We ran revPBE on ZnNa$_2$SiO$_4$ [#7] (biaxial ε$_∥$ = -1.2%, (001) plane) and found that its calculated E$_g$^dir is 3.861 eV.